optPBE-vdW run on HfTa3C2 [P63/mmc], neutral Ta vacancy (6-fold site), 48-atom cell finished: N(E) within ~0.4 eV of EF = 0.632 states/eV per atom
BEEF-vdW run on Cu₃NiCo₃ (010) surface [Imm2, #44], 8.7 Å thin film finished: N(E) within ~0.2 eV of EF = 0.880 states/eV per atom, degree of spin polarisation around EF = -63.08 %, largest on-site spin moment = 1.829 Bohr magnetons
HSE06 hybrid DFT run on ordered Cd₀.₂₅Zn₀.₇₅Te (010) surface [Cm, #8], 6.5 Å thin film finished: electron affinity χ = 3.31 eV
r2SCAN meta-GGA run on lanthanum stannate [Fd3̄m, #227], C(O) defect (next to 2 Sn), 1 out of 28 (remark: doubtful: two programs disagree under PBEsol) finished: largest on-site spin moment = 1.190 Bohr magnetons